{"formula": "ordered Sn0.4Ge0.2Si0.4", "sg": "C2/m, monoclinic", "case": "point defect As_Ge, 1 in 6", "xc": "HSE06", "remark": "doubtful: it includes the strain energy of another functional's geometry", "ΔE_sub [eV]": 0.41}
{"formula": "Co3Al4", "sg": "R3m, rhombohedral", "case": "(11-20) facet, 4.1 Å film", "xc": "PBEsol", "work function [eV]": 4.20}
{"formula": "Y2In5Sn", "sg": "Pbam, orthorhombic", "case": "neutral point defect O_i, 32-atom cell", "xc": "PBEsol", "DOS near E_F (about ±0.4 eV) [states/eV per atom]": 0.433}
{"formula": "ordered NiSe0.5S1.5", "case": "point defect Te_Se in a sheet, 1 in 6", "xc": "optB86b-vdW", "remark": "doubtful", "electron affinity χ [eV]": 5.18}
{"formula": "CaMnFeSi2", "sg": "I-4m2", "case": "(100) surface, 5.8 Å film", "xc": "PBEsol", "γ_surf [J/m2]": 1.88}
{"formula": "Au3Ag3Al2", "sg": "P-62m, hexagonal", "xc": "MS-PBEl", "DOS near E_F (about ±0.2 eV) [states/eV per atom]": 0.234}
{"formula": "HfTaGe", "sg": "I4/mmm", "xc": "r2SCAN", "atomic volume [Å³/atom]": 18.2}
{"formula": "PtCu", "sg": "Pmc2_1, orthorhombic", "xc": "r2SCAN", "lattice constant a [Å]": 3.782, "cell length b [Å]": 8.037, "c lattice constant [Å]": 5.339, "density [g/cm3]": 15.88, "mean distance to the closest neighbouring atom [Å]": 2.596, "minimum nearest-neighbour distance [Å]": 2.548, "measured": "PtCu (hongshiite, R-3m): density 15.75 g/cm³"}
{"formula": "SrAg5", "sg": "F-43m, cubic", "case": "neutral point defect O_i, 24-atom cell", "xc": "LDA", "DOS near E_F (about ±0.4 eV) [states/eV per atom]": 0.347}
{"formula": "NbSe2 (niobium diselenide)", "sg": "Cm, monoclinic", "case": "point defect As_Se (site 2 of 2), 1 in 24", "xc": "PET-MAD-S 1.6 (machine-learned potential)", "remark": "doubtful: it includes the strain energy of another functional's geometry", "ΔE_sub [eV]": 1.56}
{"formula": "Ir2Ni3Cu3Al8", "sg": "P4mm, tetragonal", "case": "neutral point defect Vac_Cu (next to 8 Al, 5 Cu and 1 Ni), 32-atom cell, from the pure elements", "xc": "r²SCAN+SOC", "formation energy E_f [eV]": 0.60}
{"formula": "ZnIn5Te8", "sg": "C2, monoclinic", "case": "neutral point defect Vac_In (site 1 of 4), 28-atom cell, from the pure elements", "xc": "PET-OMat-S (machine-learned potential)", "formation energy E_f [eV]": 1.10}
{"formula": "Ag4Si", "sg": "P-42_1c, tetragonal", "xc": "PET-OMat-S (machine-learned potential)", "remark": "without LO-TO splitting", "ω_max(Γ) [1/cm]": 320}
{"formula": "ordered Ba0.5Sr0.5Sn2O3", "sg": "Amm2, orthorhombic", "xc": "AM05", "conduction-band effective mass [m_e]": 0.19}
{"formula": "Ti5Si3O", "sg": "P6_3/mcm, hexagonal", "case": "neutral point defect Vac_O, 36-atom cell", "xc": "HSE06", "DOS near E_F (about ±0.4 eV) [states/eV per atom]": 0.396}
{"formula": "NaS (sodium disulfide)", "sg": "I4/mmm, tetragonal", "xc": "PBEsol", "conduction-band effective mass [m_e]": 0.56}
{"formula": "Hf2NbSnS8", "sg": "P2/m, monoclinic", "case": "two-dimensional (2D) nanosheet, 2 layers", "xc": "TM", "work function [eV]": 5.52}
{"formula": "ordered W0.5Mo0.5STe", "sg": "P2_1/m, monoclinic", "xc": "rev-vdW-DF2", "DOS near E_F (about ±0.4 eV) [states/eV per atom]": 0.327}
{"formula": "Ru6Pt", "sg": "P-3m1", "xc": "PET-OMAD-S (machine-learned potential)", "bulk modulus [GPa]": 311}
{"formula": "NaBiZr2O6", "sg": "R3", "case": "S substituting for O (4-fold site), 1 in 18", "xc": "r2SCAN", "ΔE_sub [eV]": 2.86}
{"formula": "HfTi3CN2", "sg": "P1, triclinic", "xc": "PBEsol", "DOS near E_F (about ±0.4 eV) [states/eV per atom]": 0.348, "mixing enthalpy with respect to P1 Hf4CN2 and P1 Ti4CN2 [meV atom⁻¹]": 23.42}
{"formula": "Mg2Ta2O7", "sg": "P-1, triclinic", "case": "(010) facet, 15.4 Å film", "xc": "PBEsol", "ionization potential (IP) [eV]": 6.74}
{"formula": "khatyrkite (Al2Cu)", "case": "point defect Mg_Cu, 12.5% Mg", "xc": "r2SCAN", "remark": "doubtful: the k-mesh, or the interpolation on it, may be too coarse", "DOS near E_F (about ±0.4 eV) [states/eV per atom]": 0.316}
{"formula": "SrSbS2I", "sg": "P2_1/m, monoclinic", "case": "(110) facet, 8.4 Å film", "xc": "HISS", "ionization potential (IP) [eV]": 6.87}